Calculated properties

monolayer of SnS-type SnSiS₂ whose upper sublayer holds Si and S and whose lower sublayer holds Sn and S, after relaxation of an initially polar structure
functional: PBEsol
remark: not checked against measurements; the polarization's branch is taken from another method; another form is lower than the polar one
in-plane 2D polarization: 468 pC/m
effective charge of a metal atom over its polar displacement: 4.4 e

monolayer of SnS-type SiGeSe₂ whose upper sublayer holds Si and Se and whose lower sublayer holds Ge and Se, after relaxation of an initially polar structure
functional: HSE06 on r2SCAN+rVV10 geometries
remark: not checked against measurements; another form is lower than the polar one
in-plane 2D polarization: 555 pC/m
electrostatic potential step (vacuum above minus below): -0.526 V
effective charge of a metal atom over its polar displacement: 4.4 e